Calculated properties

We ran r2SCAN+SOC on Al3Ru4Mn in P4/mmm and found that its μ_orb of Mn (spins ∥ b) is 0.016 Bohr magnetons, its μ_orb of Ru (spins ∥ b) is 0.014 Bohr magnetons, its μ_orb of Mn (spins ∥ c) is 0.023 Bohr magnetons and its μ_orb of Ru (spins ∥ c) is 0.014 Bohr magnetons.

We ran r2SCAN+rVV10 on Tl3UNp3S8 in R-3m and found that its average Bader charge of Tl is 0.61 e, its average Bader charge of U is 2.05 e, its average Bader charge of Np is 1.88 e and its average Bader charge of S is -1.19 e.

When PtV8Ta3 in R3m is calculated with r²SCAN, the V_zz at the Pt nucleus is 3.02 ×10²¹ V/m² and the EFG asymmetry (Pt) is 0.00.

We ran r²SCAN on the 197Au Mössbauer spectrum of Zn2AuPtBa in I4mm and found that its gold quadrupole splitting Δ is -2.01 mm/s, its V_zz at the Au nucleus is -18.9 ×10²¹ V/m² and its EFG asymmetry (Au) is 0.00.

We ran DD-RSH-CAM on a P monovacancy in Ca6Sb2AsP in P21/c (remark: further charges may be stable) and found that its transition level ε(+3/+2) measured from the VBM is 0.19 eV, its transition level ε(+3/+2) measured down from the CBM is 1.69 eV, its transition level ε(+2/+1) measured from the VBM is 0.81 eV and its transition level ε(+2/+1) measured down from the CBM is 1.07 eV.

We ran r²SCAN on the 197Au Mössbauer spectrum of Au4Am in I4/mmm and found that its gold quadrupole splitting Δ is -1.76 mm/s.

We ran r²SCAN on the 193Ir Mössbauer spectrum of Sr5Ir3O12 in P-62m and found that its iridium quadrupole splitting Δ is 1.16 mm/s, its V_zz at the Ir nucleus is 7.19 ×10²¹ V/m² and its EFG asymmetry (Ir) is 0.53.

We ran HSE on Cu2PaF8 in I-42m and found that its calculated energy gap is 0.16 eV.